First-principles data

r²SCAN gives TiTa₂NiAl₈ [#69] a formation energy per atom of -0.28 eV per atom.
r²SCAN gives AuPd₂InSn₂ [#164] a formation energy per atom of -0.25 eV per atom.